Calculated properties

[r²SCAN] baddeleyite-type HfO2, complex formed by a missing oxygen atom and niobium incorporated on the hafnium sublattice (v_O–Nb_Hf), at the O site with 4 Hf neighbors (average distance 2.20 Å), spin moment 2 μB in the -1 charge state and 1 μB in the -2 charge state (remark: such barriers missed their lab check, and real ones can be far lower): classical barrier for electron capture at charge state -1 (configuration-coordinate diagram) = 0.14 eV